rhombohedral V₃MgO₆ in #146 was studied in r2SCAN+rVV10, where its computed bandgap energy equals 0.00 eV.
monoclinic NaBC₅ in #6 was studied in r2SCAN, where its computed bandgap energy equals 0.41 eV.
Within HSEsol, hexagonal sodium zinc antimonide in #194 is found to have a computed bandgap energy of 1.49 eV.
monoclinic NbRhSr₂O₆ in #14 was studied in HSE06, where its computed bandgap energy equals 2.86 eV.
Within HSE06, NaCuSe in P4/nmm is found to have a computed bandgap energy of 1.22 eV.
Within HSEsol, KNaCdTe2 in P-4m2 is found to have a computed bandgap energy of 2.09 eV.
orthorhombic IrTeI in #59 was studied in HSE06, where its computed bandgap energy equals 0.00 eV.
Within r2SCAN, monoclinic VNbLaSrO₆ in #7 is found to have a computed bandgap energy of 0.53 eV.
Within HSE06+D3, orthorhombic aluminum oxide chloride in #59 is found to have a computed bandgap energy of 7.59 eV.
Within HSE06, hexagonal Ba₃Zr₃O₁₂B₂ in #189 is found to have a computed bandgap energy of 5.37 eV.
Within r2SCAN, rhombohedral AlBaCsF₆ in #166 is found to have a computed bandgap energy of 8.52 eV.
Within HSE06, tetragonal HfHgF₆ in #84 is found to have a computed bandgap energy of 5.32 eV.
orthorhombic YLiSiSe₄ in #40 was studied in r2SCAN+rVV10, where its computed bandgap energy equals 2.08 eV.
FeAl3 in P63/mmc was studied in PBEsol, where its computed bandgap energy equals 0.00 eV.
Within r2SCAN+rVV10, rhombohedral TlLiO₂ in #166 is found to have a computed bandgap energy of 1.20 eV.
monoclinic lithium aluminum telluride in #14 was studied in r2SCAN+rVV10, where its computed bandgap energy equals 1.98 eV.